First-principles data

Formula  System  Functional  Remark  Result
the gas-phase reaction SnH2(PMe3) → SnH2 + PMe3  -  a collision-limit estimate on PBE0-D3(BJ)  not checked against measurements  log10 of an upper bound on the high-pressure rate constant in s⁻¹ (200 °C) 2.8; log10 of an upper bound on the high-pressure rate constant in s⁻¹ (300 °C) 5.3; log10 of an upper bound on the high-pressure rate constant in s⁻¹ (400 °C) 7.0
N on O's site in amorphous In-Zn oxide (In:Zn = 5:1)  at an O site originally bonded to In at 2.06 Å, In at 2.13 Å, In at 2.24 Å, Fermi level at the conduction band minimum, against ½N2 and ½O2  DD-PBE0  a learned potential made the glass; not checked against measurements, and a related check on crystals missed; one site in one model  formation energy (charge -1) 4.28 eV